Calculations on Ti2NbPd (space group Fm-3m) with DFT-PBEsol yield a D(E) averaged from about 0.2 eV below to about 0.2 eV above EF of 1.026 states/eV per atom, a mean Fermi speed of 2.783 10⁵ m/s, a GH of 60.64 GPa, a polycrystalline Young's modulus (Hill) of 161.8 GPa, an elastic stiffness constant C11 of 272.1 GPa and an elastic stiffness constant C12 of 108.3 GPa.

With SevenNet-l3i5 (machine-learned potential), we obtain for ScAgCuGa (space group F-43m) a lowest ω_opt(Γ) (< 0 if imaginary) of 117.2 cm-1.

Calculations on ordered ScSi0.5Ge0.5 (space group #38) (+3.38% shear strain between [010] and [001]) with DFT-PBEsol (remark: without LO-TO splitting) yield a highest optical phonon frequency at Γ of 340 cm-1.

Calculations on ZrPtSSe3 (space group P3m1) (+0.75% biaxial strain in the (0001) plane) with r2SCAN+D3(BJ) yield a cell parameter a of 3.740 Å, a c of 11.43 Å, a theoretical density of 6.657 g cm⁻³, an average nearest-neighbor distance of 2.562 Å, a shortest Zr–neighbor distance in the first coordination shell of 2.565 Å and a distance from zirconium to the furthest atom in its first coordination sphere of 2.695 Å.

Calculations on Cu2 In1 Pt1 (space group #123) with DFT (r2SCAN) yield a D(E) averaged from about 0.2 eV below to about 0.2 eV above EF of 0.363 states/eV per atom, a mean Fermi speed of 7.500 10⁵ m/s, a polarization-averaged intraband plasma energy of 6.888 eV, an in-plane Drude plasma frequency of 7.357 eV, a c-axis Drude plasma frequency of 5.839 eV and a product of resistivity and electron mean free path, averaged over directions of 9.312 10⁻¹⁶ Ω m².

Calculations on Ca3 Co1 O6 (space group #12) with DFT-PBEsol yield a net magnetic moment μ of 0.30 μ_B/atom.

Calculations on Bi1 Ga2 O8 Sb1 (space group #71) with TPSS yield a calculated band gap of 0.17 eV.

Calculations on MoPt2-type VPt2 with PBEsol+DMFT yield a long-time d-shell moment in the paramagnet (maximum over sites) of 0.300 μ_B, a largest instantaneous d-shell moment m_inst of 1.910 μ_B and a mass enhancement factor of 1.269.

Calculations on Ca1 La1 Mg2 (space group #225) with OFR2 yield a formation enthalpy of -0.12 eV atom⁻¹.

With vdW-DF, we obtain for ordered Cs0.5Rb0.5ZnP (space group #164) a hole effective mass mh* harmonically averaged over directions of 0.163 m_e.

Calculations on Ag4SiGeS6 (space group Cm) with DFT (r2SCAN) yield a lowest ω_opt(Γ) (< 0 if imaginary) of 13.37 cm-1.

Calculations on As1 F6 O2 P1 (space group #2) with HSE06+D3(BJ) yield a V/N of 13.4 Å³/atom.